With ωB97M-V, we obtain for the gas-phase reaction Mo(NtBu)2(Me-amd)2 + NH3 → Mo(NtBu)2(NH2)(Me-amd) + HMe-amd (Me-amd: N,N'-dimethylacetamidinato) an imaginary frequency of the transition state (absolute value) of 719 cm^-1, a d(N-H) of the breaking bond in the transition state of 1.414 Å, a d(Mo-N) of the breaking bond in the transition state of 3.292 Å, a length of the incipient N-H bond at the first-order saddle point of 1.173 Å and a length of the incipient Mo-N bond at the first-order saddle point of 2.212 Å. With PBE0-D3(BJ), we obtain for the gas-phase reaction TiEtCl3 → TiHCl3 + C2H4 an imaginary frequency of the transition state (absolute value) of 100 cm^-1, a d(C-H) of the breaking bond in the transition state of 1.982 Å, a d(Ti-C) of the breaking bond in the transition state of 2.562 Å and a length of the incipient Ti-H bond at the first-order saddle point of 1.666 Å. Calculations on the gas-phase reaction WBr4 + SiH4 → WHBr3 + SiH3Br with PBE0-D3(BJ) yield an imaginary frequency of the transition state (absolute value) of 115 cm^-1, a d(Si-H) of the breaking bond in the transition state of 1.812 Å, a d(W-Br) of the breaking bond in the transition state of 2.597 Å, a length of the incipient W-H bond at the first-order saddle point of 1.715 Å and a length of the incipient Br-Si bond at the first-order saddle point of 2.677 Å. Calculations on the gas-phase reaction BH2I → BH + HI with PBE0-D3(BJ) yield an imaginary frequency of the transition state (absolute value) of 510 cm^-1, a d(B-H) of the breaking bond in the transition state of 2.399 Å, a d(B-I) of the breaking bond in the transition state of 2.899 Å and a length of the incipient I-H bond at the first-order saddle point of 1.620 Å. With PBE0-D3(BJ), we obtain for the gas-phase reaction Hf(MeCp)2Me(OMe) + HF → Hf(MeCp)2F(OMe) + CH4 an imaginary frequency of the transition state (absolute value) of 363 cm^-1, a d(F-H) of the breaking bond in the transition state of 1.078 Å, a d(Hf-C) of the breaking bond in the transition state of 2.418 Å, a length of the incipient C-H bond at the first-order saddle point of 1.470 Å and a length of the incipient Hf-F bond at the first-order saddle point of 2.559 Å. Calculations on the gas-phase reaction Pt(MeCp)Me3 + H2 → PtHMe3 + MeCpH with PBE0-D3(BJ) yield an imaginary frequency of the transition state (absolute value) of 1309 cm^-1, a breaking H-H bond length in the transition state of 1.102 Å, a d(Pt-C) of the breaking bond in the transition state of 3.276 Å, a length of the incipient C-H bond at the first-order saddle point of 1.362 Å and a length of the incipient Pt-H bond at the first-order saddle point of 1.740 Å. Calculations on the gas-phase reaction Sr(NMe2)2 → SrH(NMe2) + MeN=CH2 with PBE0-D3(BJ) yield an imaginary frequency of the transition state (absolute value) of 160 cm^-1, a d(C-H) of the breaking bond in the transition state of 2.494 Å, a d(Sr-N) of the breaking bond in the transition state of 2.568 Å and a length of the incipient Sr-H bond at the first-order saddle point of 2.224 Å. With PBE0-D3(BJ), we obtain for the gas-phase reaction TaO(NMe2)3 → Ta(O)H(NMe2)2 + MeN=CH2 an imaginary frequency of the transition state (absolute value) of 180 cm^-1, a d(C-H) of the breaking bond in the transition state of 2.023 Å, a d(Ta-N) of the breaking bond in the transition state of 2.352 Å and a length of the incipient Ta-H bond at the first-order saddle point of 1.878 Å. With PBE0-D3(BJ), we obtain for the gas-phase reaction Sc(NHMe)3 → ScH(NHMe)2 + HN=CH2 an imaginary frequency of the transition state (absolute value) of 261 cm^-1, a d(C-H) of the breaking bond in the transition state of 2.370 Å, a d(Sc-N) of the breaking bond in the transition state of 2.254 Å and a length of the incipient Sc-H bond at the first-order saddle point of 1.920 Å. With PBE0-D3(BJ), we obtain for the gas-phase reaction Sn(iPr)4 → SnH(iPr)3 + propene an imaginary frequency of the transition state (absolute value) of 841 cm^-1, a d(C-H) of the breaking bond in the transition state of 1.802 Å, a d(Sn-C) of the breaking bond in the transition state of 2.473 Å and a length of the incipient Sn-H bond at the first-order saddle point of 1.981 Å. With PBE0-D3(BJ), we obtain for the gas-phase reaction SiMe2Cl2 + HF → SiMe2FCl + HCl an imaginary frequency of the transition state (absolute value) of 191 cm^-1, a d(F-H) of the breaking bond in the transition state of 0.980 Å, a d(Si-Cl) of the breaking bond in the transition state of 2.343 Å, a length of the incipient Cl-H bond at the first-order saddle point of 1.819 Å and a length of the incipient Si-F bond at the first-order saddle point of 2.107 Å. Calculations on the gas-phase reaction TeBr2 + NH3 → TeBr(NH2) + HBr with PBE0-D3(BJ) yield an imaginary frequency of the transition state (absolute value) of 138 cm^-1, a d(N-H) of the breaking bond in the transition state of 1.063 Å, a d(Te-Br) of the breaking bond in the transition state of 3.261 Å, a length of the incipient Br-H bond at the first-order saddle point of 2.038 Å and a length of the incipient Te-N bond at the first-order saddle point of 2.206 Å. With PBE0-D3(BJ), we obtain for the gas-phase reaction AlEt3 + HF → AlEt2F + C2H6 an imaginary frequency of the transition state (absolute value) of 302 cm^-1, a d(F-H) of the breaking bond in the transition state of 1.012 Å, a d(Al-C) of the breaking bond in the transition state of 2.061 Å, a length of the incipient C-H bond at the first-order saddle point of 1.684 Å and a length of the incipient Al-F bond at the first-order saddle point of 2.038 Å.